Simulation summary

We ran r2SCAN+D4 on Sb₂Cl₇F₃ [C2, no. 5] and found that its theoretical density is 2.87 g/cc and its energy relative to competing phases is 5 meV atom⁻¹. We ran DFT (r2SCAN) on the (301) surface of Nb5Cu4Si4 [I4/m] and found that its E_vac − EF is 4.4 eV.